Simulation summary

the orthorhombic perovskite CaVO3 (100) surface (film thickness 8.0 Å) was studied in DFT-r2SCAN, where its γ_surf equals 1.02 J/m2.
Within PET-MAD-S 1.6 (machine-learned potential), the (110) surface of AuZn2Ga in P4/mmm (7.4 Å film) is found to have a γ_surf of 0.47 J/m2.
Within DFT-HSE06, the HfCoSi (100) surface in No. 129 (film thickness 7.4 Å) (remark: doubtful: it includes the strain energy of another functional's geometry) is found to have a γ_surf of 2.67 J/m2.
Within MACE-MPA-0 (machine-learned potential), the RbCrVCl6 (11-20) surface in No. 149 (film thickness 9.3 Å) is found to have a γ_surf of 0.23 J/m2.
Within DFT-HSE06, the Sr2Ga3 (001) surface in No. 63 (film thickness 6.5 Å) (remark: doubtful: it includes the strain energy of another functional's geometry) is found to have a γ_surf of 0.83 J/m2.
Within r2SCAN+rVV10, the (10-11) surface of YNi6Ge6 in P6/mmm (7.7 Å film) (remark: doubtful: it includes the strain energy of another functional's geometry) is found to have a γ_surf of 1.51 J/m2.
the IrNi5 (010) surface in No. 8 (film thickness 7.6 Å) was studied in PET-OMat-S (machine-learned potential), where its γ_surf equals 2.38 J/m2.
the IrCo3Ni2 (11-20) surface in No. 156 (film thickness 6.4 Å) was studied in DFT-r2SCAN (remark: doubtful: it includes the strain energy of another functional's geometry), where its γ_surf equals 2.43 J/m2.
Within DFT-HSE06, the LuCuO2 (11-20) surface in No. 166 (film thickness 6.8 Å) is found to have a γ_surf of 1.04 J/m2.
Within PET-OMat-S (machine-learned potential), the CsMoO3 (001) surface in No. 11 (film thickness 14.2 Å) is found to have a γ_surf of 0.08 J/m2.
Within DFT-r2SCAN, the Cu2Sb3 (10-11) surface in No. 167 (film thickness 8.4 Å) (remark: doubtful: it includes the strain energy of another functional's geometry) is found to have a γ_surf of 0.53 J/m2.
Within DFT (LDA), the BaCu2Se2 (11-20) surface in No. 164 (film thickness 10.4 Å) (remark: doubtful: it includes the strain energy of another functional's geometry) is found to have a γ_surf of 0.41 J/m2.